First-principles data

r2SCAN+rVV10 predicts that monoclinic NbS4 (space group #15) has a hole mass (at 15° from the normal to the bc plane) of 0.36 m_e, a hole mass (at 15° from c) of 3.0 m_e and a hole mass (along b) of 9.0 m_e. r2SCAN gives KZnInF6 (space group P-31c) a hole mass (in the ab plane) of 22 m_e. r2SCAN predicts that K2PbTeO6 (space group R3) has a hole mass (in the ab plane) of 16 m_e and a hole mass (along c) of 38 m_e. r2SCAN+rVV10 predicts that rhombohedral Na2Ti(OH)6 (space group #148) has a hole mass (in the ab plane) of 10 m_e and a hole mass (along c) of 8.4 m_e. r2SCAN+rVV10 gives monoclinic CsNbOCl4 (space group #5) a hole mass (at 8° from a) of 1.8 m_e, a hole mass (along b) of 4.9 m_e and a hole mass (at 8° from the normal to the ab plane) of 5.2 m_e. r2SCAN+rVV10 predicts that monoclinic CsBeI3 (space group #12) has a hole mass (at 4° from [10−1]) of 0.80 m_e, a hole mass (along b) of 2.4 m_e and a hole mass (at 21° from the normal to the ab plane) of 8.3 m_e. r2SCAN+U predicts that Zn2MnSbO6 (space group P21/m) has a hole mass (along b) of 3.0 m_e and a hole mass (along a) of 3.1 m_e. r2SCAN+rVV10 predicts that K2Cu2MgCl6 (space group C2/m) has a hole mass (along b) of 1.4 m_e and a hole mass (at 2° from a) of 5.5 m_e. r2SCAN gives tetragonal Li10Zn4O9 (space group #137) a hole mass (in the ab plane) of 3.2 m_e and a hole mass (along c) of 3.4 m_e. r2SCAN+U+rVV10 gives rhombohedral Mn3PdO8 (space group #166) a hole mass (in the ab plane) of 3.7 m_e and a hole mass (along c) of 4.5 m_e. r2SCAN predicts that larsenite (PbZnSiO4) has a hole mass (along a) of 3.3 m_e, a hole mass (along c) of 3.5 m_e and a hole mass (along b) of 29 m_e. r2SCAN gives CeNpS3 (space group Pnma) a hole mass (along b) of 44 m_e.